First-principles data

Crystal & Symmetry & Method & Result \\
\hline
Na₂MgMn₂O₆ & No. 148 & r2SCAN+U & ΔE_hull 35 meV atom⁻¹; mass density 3.82 g/cm^3 \\
Zn₄GaAl₇ & No. 164 & r2SCAN meta-GGA & closest Zn–Al contact distance 2.75 angstrom; closest Ga–Al contact distance 2.82 angstrom \\